{"compound": "orthorhombic Ni6SiB2", "space_group": "#71", "method": "DFT-r2SCAN", "modulus of rigidity (G) [GPa]": 88, "Young's modulus E [GPa]": 235}
{"compound": "orthorhombic Ru2Ge", "space_group": "#62", "system": "(001)-oriented surface", "method": "DFT-r2SCAN", "specific surface energy [J m⁻²]": 2.0}
{"compound": "CdZn2Te3", "space_group": "Cc", "system": "face: (0 1 0), atoms: as cut", "method": "a search for surface states (r2SCAN+rVV10)", "calculated energy range of the band gap covered by surface states [eV]": 0.29, "calculated extension of filled surface states into the gap from the valence band edge [eV]": 0.00, "calculated extent of unoccupied surface states into the band gap [eV]": 0.29}
{"compound": "triclinic Hg8Cd15PdSe16S8", "space_group": "#1", "method": "r2SCAN+rVV10", "average volume per atom [Å^3/atom]": 27}
{"compound": "rock-salt ScS", "measured": "density = 3.59 g/cm³ (pycnometry)", "method": "DFT-PBEsol", "ρ [g/cm3]": 3.75, "formation energy with respect to competing phases [meV per atom]": 19, "N(EF) [per eV per atom]": 0.50}
{"compound": "hexagonal Al5C3N", "space_group": "#186", "method": "DFT-HSE06", "calculated minimum direct band gap [eV]": 2.44}
{"compound": "antiperovskite Na3OBr", "method": "r2SCAN+rVV10", "average volume per atom [Å^3/atom]": 18}
{"compound": "orthorhombic YAgCd2", "space_group": "#63", "method": "r2SCAN+rVV10", "bulk modulus K [GPa]": 73}
{"compound": "orthorhombic Y2Mo3O12", "space_group": "#32", "method": "DFT-r2SCAN", "E_f [eV/atom]": -2.7}
{"compound": "wurtzite InSb", "system": "Cd_In", "method": "derived from HSE06, and from a hydrogen-like model (on r2SCAN+rVV10's band mass), and from the study of a defect (r2SCAN+rVV10, against HSE06's band edges)", "formation energy of the ionized Cd dopant with the Fermi level at the valence band maximum [eV]": 0.44}
{"compound": "orthorhombic Ba2In", "space_group": "#62", "system": "(210)-oriented surface", "method": "DFT-r2SCAN", "remark": "perhaps lowered by a distortion", "specific surface energy [J m⁻²]": 0.4}
{"compound": "cubic SmBi3O6", "space_group": "#206", "method": "DFT-r2SCAN", "average volume per atom [Å^3/atom]": 17}
{"compound": "triclinic Zr15WO32", "space_group": "#1", "system": "(011)-oriented surface", "method": "DFT-r2SCAN", "remark": "may be polar", "specific surface energy [J m⁻²]": 1.5}
{"compound": "PdGeS", "space_group": "Pca21", "system": "start: r²SCAN", "method": "G0W0 from r2SCAN", "minimum direct G0W0 band gap (r2SCAN starting point) [eV]": 1.09, "energy of the minimum direct gap above Eg in r²SCAN-based G₀W₀ [eV]": 0.47}
{"compound": "hexagonal Co3GaSn2", "space_group": "#191", "method": "DFT-r2SCAN", "average volume per atom [Å^3/atom]": 16}
{"compound": "spinel ZnFe2O4", "space_group": "#227", "system": "(100)-oriented surface", "method": "DFT-r2SCAN", "remark": "may be polar", "specific surface energy [J m⁻²]": 1.2}
{"compound": "Yb5Si3", "space_group": "I4/mcm", "method": "DFT-r2SCAN", "bulk modulus K [GPa]": 53}
{"compound": "Ba2W3O10", "space_group": "C2/m", "method": "r2SCAN+rVV10", "E_f [eV/atom]": -2.7}
{"compound": "YZr3N4", "space_group": "Pm-3m", "system": "interstitial B", "method": "DFT-r2SCAN", "change in total magnetic moment of the cell on adding one B atom [μB]": 0.00}
{"compound": "orthorhombic BaIrIn4", "space_group": "#51", "system": "(001)-oriented surface", "method": "DFT-r2SCAN", "remark": "on (001), C next to Ba, H to Ba and In", "kinetic barrier to dissociation of surface-bound CH4 with the r2SCAN meta-GGA [eV]": 1.34, "dissociative adsorption barrier of gas-phase CH4 (r2SCAN) [eV]": 1.207, "energy of the CH4 dissociation transition state with the r2SCAN functional [eV]": 1.21}
{"compound": "trigonal Ca3Cu2Zn2P4", "space_group": "#164", "method": "r2SCAN+rVV10", "net magnetic moment μ [Bohr magnetons per atom]": 0.0}
{"compound": "monoclinic In2Sn5Bi2", "space_group": "#12", "system": "(60-1)-oriented surface", "method": "r2SCAN+rVV10", "specific surface energy [J m⁻²]": 0.5}
{"compound": "chalcopyrite CdSiAs2", "measured": "formation enthalpy = -74.5 kJ/mol", "method": "DFT-r2SCAN", "E_f [eV/atom]": -0.2}
{"compound": "rhombohedral Pt15Sc16SbO56", "space_group": "#166", "method": "DFT-r2SCAN", "net magnetic moment μ [Bohr magnetons per atom]": 0.0}
{"compound": "orthorhombic CaMgPb", "space_group": "#62", "system": "(210)-oriented surface", "method": "DFT-r2SCAN", "IP [eV]": 4.0}
{"compound": "triclinic Mg8Cd7SnTe4Se12", "space_group": "#1", "method": "HSEsol", "calculated energy gap [eV]": 1.4}
{"compound": "trigonal Zn2TeSe", "space_group": "#156", "method": "r2SCAN+rVV10", "hydrogenic donor binding energy [meV]": 19.8, "hydrogenic donor radius [angstrom]": 36.8, "effective static dielectric constant seen by a point charge": 9.8}
{"compound": "tetragonal ScV2O4", "space_group": "#141", "method": "a learned potential, on slabs that it relaxed and DFT didn't", "area-weighted surface energy of the Wulff shape (MLIP-relaxed slabs, no DFT relaxation) [J m⁻²]": 1.28, "relative area of the predominant {hkl} family on the equilibrium crystal shape (ECS), from MLIP-optimized slabs without DFT reoptimization [%]": 61, "equilibrium crystal shape (ECS) flatness (slabs relaxed by ML potential, not DFT)": 1.03, "Wulff shape elongation (MLIP-relaxed slabs, no DFT relaxation)": 1, "sphericity of the equilibrium crystal shape from slabs relaxed with a machine-learning potential rather than DFT": 0.83}
{"compound": "orthorhombic Ta2Ge", "space_group": "#62", "system": "(210)-oriented surface", "method": "DFT-r2SCAN", "work function φ [eV]": 4.5}
{"compound": "Ba2Zn5Ge3", "space_group": "Ibam", "method": "r2SCAN+rVV10", "net magnetic moment μ [Bohr magnetons per atom]": 0.0}
{"compound": "α-MgH2", "system": "(100)-oriented surface", "method": "DFT-r2SCAN", "specific surface energy [J m⁻²]": 0.7}
{"compound": "orthorhombic Na2CrO4", "space_group": "#63", "method": "GW (G0W0 from r2SCAN)", "calculated energy gap [eV]": 5.7}